{"compound": "[Rh(C5H7O2)(H2O)4]2+ (solvent: water)", "system": "octahedral, singlet, ligand bound by 2 carbonyl O; ligand, in any protonation state: acetylacetonate", "method": "ωB97M-V/SMD//B3LYP-D4 with no outer waters", "intrinsic atomic orbital charge on Rh [e]": 1.39, "intrinsic atomic orbital charge on the acetylacetonate ligand [e]": -0.27, "mean intrinsic atomic orbital charge per water ligand [e]": 0.22, "intrinsic atomic orbital charge on the most positive H [e]": 0.452}